Computed values

1. tantalum tungsten telluride (Ta$_{2}$WTe$_{6}$) (C2/m): PET-MAD-S 1.6 (machine-learned potential) (remark: doubtful: it includes the strain energy of another functional's geometry) heat of formation -0.29 eV atom⁻¹
2. VCoPt$_{14}$ intermetallic (P4/mmm): PBEsol+DMFT largest paramagnetic-state d-shell local moment at long times 1.649 μB, max. d-shell μ$_{inst}$ 1.911 μB
3. Hf3WAl8 (Cm), neutral Hf-on-Al antisite (site 1 of 4), 36-atom cell: GGA-PBEsol mean density of states in a window of roughly ±0.4 eV centred on E$_{F}$ 0.499 states/eV per atom
4. magnesium gallium germanide (Mg$_{2}$GaGe) (P2$_{1}$/m), neutral germanium vacancy defect, 32-atom cell, from the pure elements: GGA-PBEsol formation enthalpy 0.99 eV
5. La$_{2}$RhIn$_{8}$ intermetallic (P4/mmm): HSEsol (remark: doubtful: the average over energy may be far from the value at the Fermi level itself, and can even change the other way) mean density of states in a window of roughly ±0.4 eV centred on E$_{F}$ 0.325 states/eV per atom
6. platinum palladium germanide (Pt$_{2}$PdGe) (Fmmm), tin on the germanium site, 1 in 8: MS-PBEl mean density of states in a window of roughly ±0.4 eV centred on E$_{F}$ 0.355 states/eV per atom
7. IrCo intermetallic (P$\bar{6}$m2), (11$\bar{2}$0) face, 6.6 Å film: SevenNet-0 (machine-learned potential) surface energy per unit area 2.75 J/m²
8. scheelite-type BaMoO4 (I41/a), (001) surface, 9.5 Å film: r2SCAN meta-GGA calculated minimum vertical band gap 4.414 eV [experimental value: bulk BaMoO4 (scheelite, I41/a): optical gap 4.47 eV (powder, ball-milled 30 min at 850 rpm, crystallite size 27 nm, UV-Vis absorption)]